Calculated properties

| Compound | Space group | Case | Theory | Remark | Result |
|---|---|---|---|---|---|
| AgTbOSe | P4/nmm | - | r2SCAN meta-GGA | - | modulus of rigidity (G) 40 GPa; elastic modulus (E) 103 GPa |
| cesium titanium oxide Cs2Ti4O9 | C2/m | - | Boltzmann transport at a constant relaxation time (r2SCAN's bands fitted to HSE06's, with spin-orbit coupling) | - | maximum n-type power factor at 600 K (τ = 10 fs) 7.3 μW/(cm K²); (S²σ)_max for electron doping along the highest-PF axis (CRTA, τ = 10 fs, T = 600 K) 21.4 μW/(cm K²); peak thermoelectric power factor (PF) for holes at 600 K with a constant relaxation time of 10 fs 5.5 μW/(cm K²); maximum p-type power factor along the best axis at 600 K (τ = 10 fs) 11.8 μW/(cm K²); electron transport effective mass at 600 K and a carrier density of 10²¹ cm⁻³ 5.07 m_0; thermoelectric power for 10²¹ electrons/cm³ at 600 K assuming a constant relaxation time -74.2 uV/K |
| Ag3AsS4 | Pmn21 | - | r2SCAN+rVV10 | - | heat of formation -0.14 eV per atom |
| Sr3In2Ge | Cmcm | - | r2SCAN meta-GGA | - | calculated density 4.64 g/cm3; energy above the lowest-energy combination of other phases 18 meV atom⁻¹; atomization energy per atom 2.96 eV per atom; total density of states (TDOS) at EF 0.41 per eV per atom |
| scandium indium selenide ScInSe3 | Cmc21 | - | perturbation theory (r2SCAN) | - | high-frequency dielectric constant ε∞ used in the AMSET calculation 7.3 |
| hafnium nickel antimonide Hf3Ni3Sb4 | I-43d | - | HSE06 hybrid DFT | - | calculated direct gap Eg^dir 0.99 eV; calculated density 10.84 g/cm3; energy above the lowest-energy combination of other phases 6 meV atom⁻¹ |
| Co3Ni13 intermetallic | Im-3m | (111) slab | r2SCAN+rVV10 | - | γ_surf 2.49 J/m^2 |
| Ca2Bi | I4/mmm | gap: own | Meep, on r2SCAN with the gap of VASP's r2SCAN+rVV10 | - | mask's best-focus shift between two pitches 13.3 nm; photomask dense-line image contrast 93.5 % |
| manganese indium fluoride MnIn2F6 | P-1 | - | r2SCANh | the magnetic order is undecided | maximum local magnetic moment 4.15 μB; Js 0.00 T; energy by which FM order is favored over the best competing order -1 meV per magnetic atom |
| Ba8La intermetallic | I4/mmm | (110) slab | r2SCAN meta-GGA | - | γ_surf 0.28 J/m^2 |
| Mg2GeO4 | Fd-3m | - | phonons at Γ and the response to a field (r2SCAN) | - | static dielectric constant used in AMSET 8.0; polar phonon effective energy ħω_eff 86 meV |
| magnesium cobalt fluoride MgCoF6 | R-3 | temperature: 300 | Boltzmann equation in PET-OMat, on a structure that the potential relaxed and DFT didn't | without scattering by spins | BTE-calculated LTC along the b axis at 300 K using a machine-learning force field (MLFF) 4.64 W/m-K; lattice contribution to the c-axis thermal conductivity at 300 K from Boltzmann transport theory with a machine learning potential (MLP) 6.18 W/m-K |